Calculated properties

Q: What does r²SCAN give for a Ga atom (bonded to 6 O; 3.05 Å from the defect) at interstitial H (charge -1; as H on metal; nearest metals In at 1.8 Å, In at 1.8 Å, Ga at 2.7 Å, Ga at 3.1 Å and In at 3.2 Å) in InGaZnO4 with an amorphous structure (remark: not checked against measurements; a learned potential made the glass; usually not the lowest form at this charge; without the cell's charged background, about 0.2 eV higher per unit of positive charge; with the core hole its sign may differ)?
A: The initial-state Ga 1s core-level binding energy shift relative to the Ga average in the defect-free film is -0.40 eV and the initial-state contribution to the Ga 1s binding energy shift, referenced to the same atom with no defect present is -0.13 eV.